Task: estimate the LDA result for PtPd2In (P4/mmm).
Answer: formation enthalpy -0.44 eV atom⁻¹

Task: estimate the PBEsol result for In5Ga3Sb8 (I-4m2).
Answer: formation enthalpy -0.07 eV atom⁻¹

Q: What does LDA give for Au2Hf (I4/mmm)?
A: The formation enthalpy is -0.65 eV atom⁻¹.

Q: What does SevenNet-0 (machine-learned potential) give for As2SrZn2 (P-3m1)?
A: The formation enthalpy is -0.67 eV atom⁻¹.

Task: estimate the PET-OMAD-S (machine-learned potential) result for Cu3NbTaTi3 (P4mm).
Answer: formation enthalpy 0.05 eV atom⁻¹

Q: What does AM05 give for BaSrSn (F-43m)?
A: The formation enthalpy is -0.54 eV atom⁻¹.

Task: estimate the AM05 result for Cl4K2O2Ru (I4/mmm).
Answer: formation enthalpy -1.33 eV atom⁻¹

Q: What does BEEF-vdW give for CuGeY (P6_3mc)?
A: The formation enthalpy is -0.68 eV atom⁻¹.

Q: What does vdW-DF2 give for ordered Sn0.4Ge0.6S0.2Se0.8 (R3m) (remark: doubtful: it relaxed to a cell whose proportions differ from the given one's by over 8%)?
A: The formation enthalpy is -0.40 eV atom⁻¹.

Q: What does PBEsol give for CoCu2NiRu2Ti6 (I4mm)?
A: The formation enthalpy is -0.40 eV atom⁻¹.

Task: estimate the SCAN result for AlHfO6Sr2 (Fm-3m).
Answer: formation enthalpy -3.35 eV atom⁻¹

Task: estimate the r2SCAN result for ILa2Ni2 (P-6m2).
Answer: formation enthalpy -0.83 eV atom⁻¹

Q: What does vdW-DF2 give for Cl2F6IRb3 (C2/m) (remark: doubtful: it relaxed to a cell whose proportions differ from the given one's by over 8%)?
A: The formation enthalpy is -1.97 eV atom⁻¹.

Task: estimate the RPA@r2SCAN result for WRh (P4/mmm).
Answer: formation enthalpy -0.14 eV atom⁻¹

Task: estimate the PET-MAD-S 1.6 (machine-learned potential) result for ordered Mg0.4Hg0.4Zn0.2S (R3m).
Answer: formation enthalpy -0.94 eV atom⁻¹

Task: estimate the MS-B86bl result for MoNi (P4/mmm).
Answer: formation enthalpy 0.04 eV atom⁻¹